PbSi5 (P3m1), -1.2% uniaxial strain along [0001] | GGA-PBEsol | N(E) within ~0.2 eV of E_F: 0.149 states/eV per atom | strain energy: 1.351 meV per atom | uniaxial stress (+ tensile, − compressive): -1.622 GPa
ZrTaNb2N4 (Pmm2, orthorhombic), (001) in-plane biaxial strain of -3% | GGA-PBE | N(E) within ~0.2 eV of E_F: 0.310 states/eV per atom
Hf3Zr (Pmm2, orthorhombic) | r²SCAN | N(E) within ~0.2 eV of E_F: 0.682 states/eV per atom | average Fermi velocity: 3.907 10⁵ m/s
WVO4 (Cmmm, orthorhombic) | r²SCAN | N(E) within ~0.2 eV of E_F: 0.284 states/eV per atom | degree of spin polarisation around E_F: 74.56 % | highest spin magnetic moment among all atomic sites: 1.761 Bohr magnetons
CaPb3 (Pm-3m, cubic) | vdW-DF-cx (remark: doubtful) | N(E) within ~0.2 eV of E_F: 0.361 states/eV per atom | average Fermi velocity: 5.298 10⁵ m/s
Al2PBi (R3m, rhombohedral) | PBE+D3 (remark: doubtful) | N(E) within ~0.2 eV of E_F: 0.045 states/eV per atom
V3Co3SnGeSi2 (Pm, monoclinic), constrained to the Mo3Co3SnGeSi2 lattice | DFT-LDA | N(E) within ~0.2 eV of E_F: 1.016 states/eV per atom | highest spin magnetic moment among all atomic sites: 0.077 Bohr magnetons
Ce2AsO2 (I4/mmm, tetragonal) | GGA-PBEsol | N(E) within ~0.2 eV of E_F: 1.713 states/eV per atom | degree of spin polarisation around E_F: 94.71 % | highest spin magnetic moment among all atomic sites: 0.507 Bohr magnetons